Simulation summary

Q: What does hybrid DFT (HSE06) give for Hf2ZrWN4 [Pmm2]?
A: The D(E) averaged from about 0.2 eV below to about 0.2 eV above E_F is 0.254 states/eV per atom.

Task: estimate the DFT (PBEsol) result for AlBAsSb [No. 25] (under biaxial strain of +0.5% in the (001) plane).
Answer: mean atomic volume 20.7 Å³/atom

Q: What does DFT (r2SCAN) give for Hf₂ZrSSe₅ [No. 8]?
A: The calculated energy band gap is 0.83 eV.

Q: What does hybrid DFT (HSE06) give for Pb2Zn2STe2Se [Pm]?
A: The calculated E_g (direct) is 1.728 eV.

Q: What does DFT (LDA) give for Li₂AuCoO₄ [No. 6]?
A: The net magnetic moment μ is 0.00 μ_B/atom.

Task: estimate the DFT (LDA) result for NaBC [No. 194] (under biaxial strain of -3% in the (0001) plane).
Answer: mean atomic volume 8.6 Å³/atom

Q: What does MACE-MPA-0 (machine-learned potential) give for CdHgS₂ [No. 160]?
A: The mean atomic volume is 26.7 Å³/atom.

Task: estimate the r2SCAN+rVV10 result for YMo2B6 [P6/mmm].
Answer: mean atomic volume 9.6 Å³/atom